DFT results

According to WC, TaNi2 (space group No. 65) has a theoretical band gap of 0.00 eV.
At the PBEsol+DMFT level, Mn2CoFe3 (space group No. 65) shows a largest lasting magnetic moment of any d shell in the paramagnetic regime of 0.710 μB, a largest instantaneous d-shell magnetic moment of 2.164 μB and a ratio of the quasiparticle effective mass to the band mass of 1.841.
According to SevenNet-0 (machine-learned potential), CaLaPTe (space group No. 160) has a bulk modulus K of 52 GPa.
At the mBJ level, Cu2InGaS4 (space group No. 121) (at 6 GPa) shows a theoretical lowest direct bandgap of 1.192 eV.
At the PBEsol level, Ca4As2ClI (space group No. 166) (R-3m configuration, 20% heteroatomic pairs) shows a formation enthalpy of -1.43 eV/atom.
According to v2-sregTM, Fe4Co4PtNi (space group No. 38) (at 10 GPa) has a DOS within ~0.2 eV of E_F of 0.848 states/eV per atom, a spin polarization P close to the Fermi level of -41.71 % and a largest local magnetic moment (spin contribution) of 2.668 μB.
According to HSE06, MnFeCd (space group Pnma) (on the lattice of MnFeGa) has a DOS within ~0.4 eV of E_F of 0.197 states/eV per atom, a spin polarization P close to the Fermi level of 3.36 % and a largest local magnetic moment (spin contribution) of 4.147 μB.
At the r2SCAN level, Ni3Sn-type Ni3In (at 8 GPa) shows a volume per atom of 12.1 Å³/atom.
At the HSE06 level, Cs2NaZnF6 (space group No. 225) shows a formation enthalpy of -2.37 eV/atom.
At the HSE06 level, V3Fe (space group No. 223) shows a ν_H of 0.356, a longitudinal wave speed c_L in a polycrystal of 7.037 km/s, a transverse acoustic velocity v_T in polycrystalline form of 3.324 km/s and a θ_D from the mean sound velocity of 486.1 K.
At the PET-OMat-S (machine-learned potential) level, Zr4PtSi4 (space group No. 12) shows a frequency of the lowest Γ-point optical mode (negative values denote imaginary frequencies) of 93.94 cm-1.
At the PET-OMat-S (machine-learned potential) level, SnCd2STe2 (space group No. 164) shows a bulk modulus K of 49 GPa.
At the PBEsol level, Ni2Pd2Sn3 (space group No. 38) (at the lattice parameters of Ni2Cu2Sn3) shows a θ_D from the mean sound velocity of 240.7 K.
At the PBEsol level, CrIr3 (space group No. 221) (+0.75% shear, axes [110] and [001]) shows an avg. NN distance r_NN of 2.663 angstrom, a shortest Cr nearest-neighbour distance of 2.663 angstrom and a distance from Cr to its farthest first-shell neighbor of 2.677 angstrom.
At the r2SCAN level, 36H-SiC (space group P3m1) shows a formation enthalpy of -0.36 eV/atom. Experimentally, SiC (phase not stated) has a formation enthalpy of -65.3 kJ/mol, or -0.338 eV/atom (298 K, marked uncertain).
According to SCAN, CaTlInPbBr6 (space group R3) (remark: doubtful: it includes the strain energy of another functional's geometry) has a formation enthalpy of -1.41 eV/atom.
At the PBEsol level, AgCd2InSe4 (space group I-42m) (remark: without LO-TO splitting) shows a maximum zone-center phonon frequency (no LO-TO splitting) of 202 cm-1.
According to LDA, Hf2ZrSnSe8 (space group No. 12) (remark: doubtful: it includes the strain energy of another functional's geometry) has a formation enthalpy of -1.02 eV/atom.
At the optPBE-vdW level, Y2Fe2In (space group Cmmm) (+0.8% biaxial strain in the (010) plane) shows a DOS within ~0.2 eV of E_F of 0.977 states/eV per atom, an E_strained − E_unstrained of 1.046 meV atom⁻¹ and an average in-plane normal stress (+ tensile, − compressive) of 1.079 GPa.
At the PET-OMat-S (machine-learned potential) level, LiGe2As3 (space group No. 44) shows a frequency of the lowest Γ-point optical mode (negative values denote imaginary frequencies) of 62.02 cm-1.
At the rev-vdW-DF2 level, NbSn2S3Se3 (space group No. 146) shows a volume per atom of 24.4 Å³/atom.
At the MACE-MPA-0 (machine-learned potential) level, Ti8Ru3Cu5 (space group No. 99) shows a bulk modulus K of 142 GPa.
According to LDA, BaIrGa2 (space group No. 166) has a theoretical band gap of 0.00 eV.
According to LDA, MgZnC (space group No. 215) (remark: doubtful: it includes the strain energy of another functional's geometry) has a relative energy vs. F-43m ordering of 74.47 meV atom⁻¹.
According to PBE0, PS2 (space group No. 12) has a theoretical band gap of 2.25 eV.
At the PBEsol level, CdZn2O3 (space group P3m1) shows an arithmetic mean of the Voigt and Reuss shear moduli of 25.45 GPa, a Young's modulus (Voigt–Reuss–Hill average) of 71.51 GPa, a C11 of 165.4 GPa, a C12 of 98.27 GPa, a C13 of 96.01 GPa and a C33 of 225.8 GPa.
According to r2SCAN, MgAg5 (space group No. 12) has a volume per atom of 17.4 Å³/atom.
At the PBEsol+SOC level, Zr2TiCrS8 (space group No. 164) shows a DOS within ~0.4 eV of E_F of 0.328 states/eV per atom, a largest local magnetic moment (spin contribution) of 2.554 μB and a magnitude of the largest atomic orbital magnetic moment of 0.026 μB.
At the MACE-MPA-0 (machine-learned potential) level, Sc6TaO12 (space group No. 148) shows a bulk modulus K of 160 GPa.
According to LDA, TaNb3B4 (space group No. 221) has a DOS within ~0.2 eV of E_F of 0.217 states/eV per atom.
At the PBEsol level, PdCo2Sn4 (space group No. 166) shows a DOS within ~0.2 eV of E_F of 0.590 states/eV per atom.
At the PBEsol level, MnCo2InN (space group No. 123) shows a frequency of the lowest Γ-point optical mode (negative values denote imaginary frequencies) of 147.3 cm-1.